Calculated properties

When the aqueous cleavage of the B-O bond of B(OH)2-OSi(OH)3 (a cluster model of borosilicate glass) by OH⁻ with N(CH3)4⁺ (associative reaction path, 1 M etchant as a preformed complex, 3 added explicit waters) is calculated with PBE0-D3(BJ)/SMD//B3LYP-D4 (remark: this method missed its lab check), the ΔG of the reactant complex vs. separated reactants (25 °C) is -33.9 kJ mol⁻¹, the ΔG_TS1 referenced to the separate reactants (B–O bond making and H transfer, T = 25 °C) is 4.3 kJ mol⁻¹, the ΔG of the adduct intermediate with respect to the separate reactants at 25 °C is -31.0 kJ mol⁻¹, the G_rel(TS2) at 25 °C (B–O bond rupture, isolated reactants = 0) is 6.4 kJ mol⁻¹ and the free energy of the product complex with respect to the isolated reactants at 25 °C is -35.3 kJ mol⁻¹.

When Al–Br bond cleavage in Al(CH3CH(CH2)CH3)Br2* to give Al(CH3CH(CH2)CH3)Br* and Br* on the Al-terminated γ-TiAl(110) surface is calculated with rev-vdW-DF2 (remark: this method puts whole depositions too far uphill), the reaction energy at infinite separation of the adsorbed species is 0.11 eV.

When a C atom (in C9H23HfN2O; bonded to 3 H and C; one of 4 alike) of the adsorbed product of the step O-Hf(NEtMe)3* + iPrOH → O-Hf(NEtMe)2(OiPr)* + HNEtMe (earlier: Hf(NEtMe)4 binds at O-H and loses NEtMe as HNEtMe) on α-cristobalite SiO2(101) surface with 4.9 single silanol groups per nm² (surface coverage 0.61 nm⁻²) is calculated with r2SCAN ΔSCF on r2SCAN+rVV10 geometries (remark: its lab check passed, but had no case like this; the product may have lower forms), the C 1s BE (vs. E_vac of the adsorbate-free surface, one-point calibration to experiment) is 289.90 eV.

We ran transition-state theory on r2SCAN on r2SCAN+rVV10 geometries on one H2 molecule in a-SiN:H with 20 at.% H (Si44N62H26 model) (remark: not checked against measurements; the glass is a bond-switching model; uncertain by an order of magnitude or more; a real film may be far more permeable) and found that its dilute-gas permeability at 25 °C (log10 of the value in mol/(m s Pa), median of 5 cells) is -32.7, its dilute-gas permeability at 200 °C (log10 of the value in mol/(m s Pa), median of 5 cells) is -25.6 and its dilute-gas permeability at 400 °C (log10 of the value in mol/(m s Pa), median of 5 cells) is -22.0.

When cleavage of hydrogen from surface-bound CH3O, with HCHO and H both staying adsorbed, on NiSi2(111) terminated by silicon is calculated with optB88-vdW//rev-vdW-DF2 (remark: the same calculation in rev-vdW-DF2 missed its lab check; the barrier may be too low, as DFT didn't follow the whole path), the intrinsic activation energy of the surface step, from the adsorbed reactant is 1.82 eV.

We ran HSE06 ΔSCF on r2SCAN+rVV10 geometries on a surface Al atom (bonded to F and 3 N; 1.7 Å below the adsorbate-free surface's top heavy atom) beside reacted AlMe2Cl (split into C2H6Al (on Al and F) and Cl (on Al)) on AlN (0001) face with adsorbed fluorine (F/top-layer Al atomic ratio = 0.75) (surface coverage 1.00 nm⁻²) (remark: its lab check passed, but had no case like this; the slab has an unscreened polarization field; the slab's own field lowers the top's lines by roughly 0.55 eV against the substrate's; other products may be lower) and found that its Al 2p3/2 binding energy shift relative to the substrate peak is -0.32 eV.

We ran r2SCAN + a Boltzmann size-effect model on purple plague (AuAl2) (space group Fm-3m, No. 225) (single-crystalline, (001) top surface, I ∥ [110], specularity parameter p = 0 at all surfaces) (remark: not checked against measurements; its bulk resistivity comes from a calculation that missed its lab check) and found that its thin-film resistivity at 295 K and 5 nm thickness is 15.1 micro-ohm cm, its thin-film resistivity at 295 K and 10 nm thickness is 11.1 micro-ohm cm and its thin-film resistivity at 295 K and 20 nm thickness is 8.63 micro-ohm cm.

We ran transition-state theory on r2SCAN+rVV10 on MoO2Cl2 adsorbed on a full inhibitor layer of ethanol (bound by EtOH → C2H5O* + ½ H2; 5.7 per nm²), less one molecule per cell, on bare Ru(0001) (1.57 nm² cell, gas at 10 Pa) (remark: not checked against measurements; it binds more strongly between the inhibitors; the adsorbed precursor is ionized, so this holds only at about one per cell; with estimated vibrations) and found that its log₁₀ of the equilibrium fractional surface coverage of the undissociated molecule at 400 °C, reactions excluded is -8.2.